Mo_5 on θ-TaN(0001) terminated by 1 ML NH at the next N sites, unreacted with the surface
functional: r2SCAN+rVV10
remark: this method missed its lab check; a much lower form may have been missed; rests on an intact structure that is metastable against reacting with the surface; the program warned about an electronic state; the slab's magnetism may be an artefact; an idealized termination
energy of the heaped or upright form less the flat-lying form: -2.88 eV

amorphous InZnO_x (In/Zn = 1/1), Zn atom (neighbours O at 1.87, 1.90 and 2.03 Å; nearest metal In at 2.80 Å; 1.8 Å from the defect) at an O vacancy (charge +1; the missing O was bonded to 1 In and 2 Zn; nearest metals Zn at 1.8 Å, In at 2.0 Å, Zn at 2.3 Å, Zn at 3.4 Å and Zn at 3.5 Å)
functional: LAK on r2SCAN geometries
remark: a learned potential made the glass; this form is never the stable one in HSE06
local s spin magnetization inside the PAW sphere: 0.026 electrons
p-orbital spin population in the atom's PAW sphere: 0.046 electrons
d component of the site-projected spin magnetisation (PAW sphere): 0.016 electrons

reaction Co(Me-amd)2(g) + 2/3 Si3H8(g) → CoSi2(s) + 2 CH3NC(CH3)NCH2(g) + 11/3 H2(g), Me-amd: N,N'-dimethylacetamidinate
functional: ωB97M-V with measured sublimation enthalpies and rev-vdW-DF2's formation energy of the solid
remark: this method missed its lab check
enthalpy change of the reaction at 298 K: -0.42 eV

amorphous In-Zn oxide (In:Zn = 2:1), O atom (bonded to 2 In and 2 Zn; 3.80 Å from the defect) at interstitial H (charge -1; as a hydroxyl; nearest metals Zn at 2.5 Å, Zn at 2.6 Å, In at 2.6 Å, In at 2.6 Å and In at 2.8 Å)
functional: HSE06 on r2SCAN geometries
remark: such values missed their lab check; a learned potential made the glass; it may ionize in a larger cell; metals trap two of the electrons, and in HSE06 such forms are almost never as stable as charge +1; includes a lasting rearrangement of the glass
¹⁷O quadrupolar coupling constant C_Q: -2.98 MHz

bare molybdenum(110), (cyclopentadienyl)indium adsorbed, 1.12 nm² cell, gas at 10 Pa
functional: transition-state theory on optB88-vdW//r2SCAN+rVV10
remark: not checked against measurements; the adsorbed molecule has a nearly broken bond
log10 θ_eq of the intact molecule at 250 °C, neglecting reactions: 0.0

HfCp(NMe2)3 adsorbed on fluorinated monoclinic HfO2(-111), with 18.3 F per nm², coverage 0.76 per nm², intact
functional: r2SCAN+rVV10
remark: the surface is metastable, as it has a lower form; a bond of the surface opens
energy cost of deforming the surface to its adsorbed geometry: 2.12 eV
adsorbate deformation energy: 1.20 eV
interaction energy of the deformed adsorbate and surface: -5.15 eV
nonlocal dispersion contribution to the adsorption energy: -0.53 eV

initially bare Si(100), with buckled dimers (p(2×2)), then modified (added F: 10.2 per nm²), recoil ejection of SiF2 from the surface, kick along the outward normal to the group SiF2 as a whole, which has 2 Si-Si bonds to the surface and whose Si lies 1.49 Å below the highest atom, 1.18 nm² cell at 0 K, one trajectory after a recoil of 5.413 eV
functional: r2SCAN molecular dynamics
height gain of the SiF2 after 14.33 fs: 0.55 Å
height gain of the SiF2 after 28.68 fs: 1.02 Å
height gain of the SiF2 after 48.59 fs: 1.52 Å
height gain of the SiF2 after 87.82 fs: 2.01 Å
height gain of the SiF2 after 149.93 fs: 2.52 Å
height gain of the SiF2 after 198.97 fs: 3.02 Å

4H-SiC, V(Si)-V(Si) associate, on the hexagonal site of Si and the hexagonal site of Si, net spin 6 μB at charge -2 and 5 μB at charge -3, in a metastable form at charge -2
functional: HISS + one-dimensional multiphonon theory with HSE06 coupling
remark: the same atoms are lower as another defect; the spin is unsure; the pair isn't bound at some charges; from an extrapolated curve; other routes probably dominate; such values missed their lab check badly, and real capture can be far faster
direct nonradiative multiphonon electron capture cross section at T = 300 K, initial charge state -2: 3e-24 cm²

wurtzite AlN(0001) film sandwiched between two Al(111) electrodes under short-circuit boundary conditions, 10 cation planes thick, fcc Al strained to fit the film, abrupt single-domain model
functional: PBEsol on r2SCAN+rVV10 geometries
remark: the same calculation in HSE06 missed its lab check; an electrode reconstructed
n-type Schottky barrier with polarisation pointing away from the interface: 1.81 eV
φ_Bn at the interface where P points from the film into the electrode: 1.88 eV
Schottky barrier for holes Φ_Bp (P away from the contact): 2.41 eV
depth of the valence-band maximum below the electrode Fermi level (P toward the interface): 2.34 eV

an O vacancy near the interface of amorphous ZrO2 on amorphous SiO2, 5.4 Å into the amorphous SiO2 from interface 1, total charge 0, reaction: Si-Si + H2 → Si-H + H-Si
functional: r2SCAN+rVV10
remark: one path at one site in one model; may include a change elsewhere in the stack; not checked against measurements
E_TS − E_IS: 2.38 eV
activation energy of the reverse reaction: 2.29 eV
reaction energy, ΔE: 0.09 eV

amorphous InGaZnO4 of low density (5.24 g/cm³), O atom (of a hydroxyl; neighbours Zn at 2.05 Å (which has 5 O), In at 2.15 Å (6 O); H at 0.971 Å; 0.97 Å from the defect) at interstitial H (charge -1; as a hydroxyl; nearest metals Zn at 2.7 Å, In at 2.7 Å, Ga at 3.0 Å, Ga at 3.1 Å and In at 3.2 Å)
functional: r²SCAN
remark: such values missed their lab check; a learned potential made the glass; metals trap two of the electrons, and in HSE06 such forms are almost never as stable as charge +1; includes a lasting rearrangement of the glass
¹⁷O quadrupolar coupling constant C_Q: -6.27 MHz
EFG tensor asymmetry: 0.36

parallel bilayer of CdI2-type PbCl2 on InSe sliding from AbbA BcA to AbbA CaB stacking, sites lettered from the bottom, anions in capitals, strained to a common lattice
functional: LDA
remark: not checked against measurements; the LDA lacks long-range dispersion
interlayer binding energy (in AbbA CaB stacking): 8.75 meV/Å²

β-Si3N4(0001) surface terminated with 6.0 NH2 and 6.0 NH per nm², gain peak (mostly the symmetric N-H stretch of weakly hydrogen-bonded NH2 bonded to Si) in the infrared difference spectrum (after less before, reacting groups only, field normal to the surface, 20 cm-1 line width) of the step N-H* + Si(nPr)Cl3 → N-Si(nPr)Cl2* + HCl, 1.5 nm² cell
functional: r2SCAN+rVV10
remark: not checked against measurements; the product may have lower forms
gain in integrated IR intensity per cell, taken as that of one line of matching height: 10 km/mol

complex formation step NH2OH + [Ir(H2O)6]³⁺ ⇌ [Ir(NH2OH)(H2O)5]³⁺ + H2O in aqueous medium, ligand, in any protonation state: hydroxylamine
functional: ωB97M-V/SMD//B3LYP-D4 with 12 explicit outer waters plus a DLPNO-CCSD(T) correction found without them
remark: the same calculation in ωB97M-V/SMD missed its lab check; the method's mean absolute error on like measurements is 2.3 log units
log10 K_assoc at T = 25 °C: 12.3

clean (111) surface of copper, Cl atom (in Cl3Hf; bonded to Hf; one of 3 alike) of the adsorbed product of the step HfCl4 → HfCl3* + Cl*, coverage 1.14 per nm²
functional: r2SCAN ΔSCF on r2SCAN+rVV10 geometries
remark: its lab check passed, but had no case like this; the product may have lower forms
BE(Cl 2p3/2) relative to the Fermi edge with single-line experimental calibration: 198.88 eV

CH3C(C)CHC(CH2)CH2* + O* → CH3C(C)CC(CH2)CH2* + OH* step on the (10-15) surface of Ru
functional: RPBE//rev-vdW-DF2
activation energy relative to the separately adsorbed reactants: 1.79 eV

TiN (space group Fm-3m, No. 225), freestanding 0.37-nm-thick (111)-oriented thin film, 3 atomic layers, both faces Ti-terminated, 300 K, current along [10-1]
functional: PBEsol on rescaled r2SCAN geometries
remark: not checked against measurements
Sharvin conductance per width G_Sh/W at a Fermi-level offset of -0.2 eV: 5.01 G₀/nm
Sharvin conductance per width G_Sh/W at a Fermi-level offset of -0.1 eV: 4.91 G₀/nm
Sharvin conductance per width G_Sh/W at a Fermi-level offset of +0.1 eV: 4.96 G₀/nm
Sharvin conductance per width G_Sh/W at a Fermi-level offset of +0.2 eV: 5.02 G₀/nm

wurtzite GaN (space group P6_3mc, No. 186), Zr(Ga), charge +1, atom: Ga with 4 N at 1.93 to 1.97 Å, 3.3 Å from the defect
functional: r2SCAN ΔSCF
remark: such values missed their lab check, which had only other elements
Ga 2p core-level binding energy shift from the defect-free crystal: 0.45 eV
initial-state component of the gallium 2p XPS chemical shift, referenced to the defect-free host: 0.48 eV
final-state relaxation contribution to the Ga 2p BE shift from the perfect-lattice value: -0.03 eV

gaseous RhF2Cl⁺, quartet, cation of: chlorodifluororhodium
functional: ωB97X-D3(BJ)
vibrational zero-point energy: 0.152 eV

gas-phase dissociative ionization e⁻ + AsH2(OiPr) → AsH2 + OiPr⁺ (rearranged) + 2 e⁻
functional: CCSD(T)//ωB97X-D3(BJ)
remark: not checked against measurements
thermodynamic energy threshold E_thr at 0 K: 8.58 eV

gas-phase dissociative ionization e⁻ + SnH(NMe2) → SnH + NMe2⁺ + 2 e⁻
functional: ωB97M-V//ωB97X-D3(BJ)
remark: not checked against measurements; a ground state's spin is unsure; the ion is taken intact, though it has a lower isomer
thermodynamic energy threshold E_thr at 0 K: 11.46 eV

dehydrated a-SiO2 (strained, exposed Si sites, 1.4 free OH nm⁻²), Al atom (in CH3AlCl; bonded to C and Cl, and to O of the surface) of reacted AlMe2Cl (split into CH3AlCl (on O) and CH3 (on Si)), coverage 0.69 per nm²
functional: PBEsol ΔSCF on r2SCAN+rVV10 geometries
remark: not checked against measurements; one small patch, and a learned potential made the glass; the surface is metastable, as it has a lower form; other products may be lower
Al 2p3/2 CLS (reference: Al bonded to 2 C and Cl in AlMe2Cl gas): 0.35 eV

reaction CoCl(CO)2(g) + e⁻ → Co(CO)2⁺(g) + Cl(g) + 2e⁻
functional: PBE0-D3(BJ)//ωB97X-D3(BJ)
remark: not checked against measurements
thermodynamic energy threshold E_thr at 0 K: 10.77 eV

B at the Σ3 (112) symmetric tilt boundary with a [1-10] tilt axis in fcc rhodium, 1.41 solute atoms per nm²
functional: r²SCAN
remark: this method missed its lab check
energy change on moving the solute from its most stable bulk Rh site to the most stable segregation site (negative if bound): -1.08 eV

an isolated pair of neutral H and I atoms, lowest electronic state found, relative to the separate atoms
functional: scalar-relativistic CCSD(T)
remark: not checked against measurements
interaction energy at a separation of 0.05 Å: 9857.6 eV
interaction energy at a separation of 0.07 Å: 6150.1 eV
interaction energy at a separation of 0.1 Å: 3567.1 eV
interaction energy at a separation of 0.125 Å: 2468.2 eV
interaction energy at a separation of 0.15 Å: 1804.4 eV
interaction energy at a separation of 0.2 Å: 1079.3 eV

CH3CCH* → CH3CC* + H* on the Si-terminated NiSi2(111) surface
functional: RPBE//rev-vdW-DF2
activation energy from the adsorbed reactant: 1.31 eV
saddle-point energy with respect to the gaseous reactant: 0.35 eV

amorphous In-Ga-Zn oxide (In:Ga:Zn = 1:1:4), Zn atom (bonded to 4 O; 1.72 Å from the defect) at an O vacancy (charge 0; the missing O was bonded to 2 Ga and 1 Zn; nearest metals Ga at 1.4 Å, Ga at 1.6 Å, Zn at 1.7 Å, Ga at 3.1 Å and Ga at 3.5 Å)
functional: r²SCAN
remark: not checked against measurements; a learned potential made the glass; with the core hole its sign may differ
Zn 1s binding energy shift without final-state effects, relative to the Zn average in the defect-free film: 0.95 eV
initial-state Zn 1s core-level binding energy shift relative to the same atom in the defect-free structure: 0.88 eV

near-interface V_O in a HfO2/SiO2/Si(001) heterostructure, 4.5 Å into the amorphous HfO2 from interface 2, the first interface of SiO2 with HfO2, at a site bonded to 3 Hf
functional: TASK
remark: one site in one model; a metastable level in HSE06; the glass itself may hold the carrier; a nearby site is lower; a lower state of another sort isn't counted; not converged with the cell's size; the same calculation in HSE06 missed its lab check
trap energy E_T − E_V for the +1/0 transition, referenced to the Si valence band: 0.84 eV

wurtzite AlN with 25% Zn and 12.5% Ta on the cation sublattice, stress-free, one quasi-random Al30Zn12Ta6N48 cell, lowest unconstrained path found for polarization reversal in 48 formula units
functional: LDA
remark: not checked against measurements
transition-state energy for polarization switching, relative to the initial polar state: 73.2 meV per formula unit

solid Al2(dmae)2(Me)4, molecular crystal, space group Pccn, 4 formula units per primitive cell, hypothetical packing copied from the In analogue
functional: rev-vdW-DF2
mean distance between bonded aluminum and oxygen atoms: 1.910 Å
mean distance between bonded aluminum and carbon atoms: 1.996 Å
mean distance between bonded aluminum and nitrogen atoms: 2.273 Å
intermolecular d_min(H···H): 2.20 Å
closest approach of carbon and hydrogen atoms in different molecules: 2.90 Å
intermolecular d_min(C···C): 3.74 Å

ion-pair production in the gas phase (e + RhCl3 → RhCl2⁺ + Cl⁻ + e)
functional: B2GP-PLYP-D3(BJ)//ωB97X-D3(BJ)
remark: not checked against measurements; a ground state's spin is unsure
thermodynamic energy threshold E_thr at 0 K: 8.64 eV

bare Mo(110) versus amorphous SiO2 with 4.1 OH per nm², initial uptake of bis(cyclopentadienyl)dihydridomolybdenum after the inhibitor bis(dimethylamino)dimethylsilane (100 Pa; a layer with a one-molecule gap in each cell wherever it stays), precursor at 10 Pa
functional: transition-state theory on optB88-vdW//r2SCAN+rVV10 (no better than guessing on published processes)
remark: r2SCAN+rVV10 missed its lab check on sticking probabilities; first steps on ideal surfaces, not a film's selectivity; one patch of a glass that a learned potential made; the slab has a lower form; this approach missed its lab check on selectivity; uptake on Mo(110) may be too high; uptake on SiO2 is rough
log10 of the Mo(110)/SiO2 uptake rate ratio at 150 °C: 23.5
log10 of the Mo(110)/SiO2 uptake rate ratio at 250 °C: 19.8
log10 of the Mo(110)/SiO2 uptake rate ratio at 350 °C: 17.3